Simulation summary

With GGA-PBEsol, we obtain for LaFeNi4 in #187 (+2.4% biaxial strain parallel to (11-20)) a unit cell dimension a of 5.019 angstrom, a unit-cell parameter c of 4.009 angstrom, a density ρ of 8.354 g/cm^3, an average distance from each atom to its closest neighbor of 2.512 angstrom, a min. Fe–1NN distance of 2.447 angstrom and a distance from Fe to its farthest first-shell neighbor of 2.499 angstrom.
With GGA-PBEsol, we obtain for TiMoS5 in #31 a unit cell dimension a of 4.656 angstrom, a cell parameter along the b axis of 4.886 angstrom, a unit-cell parameter c of 14.11 angstrom, a density ρ of 3.147 g/cm^3 and an average distance from each atom to its closest neighbor of 2.216 angstrom.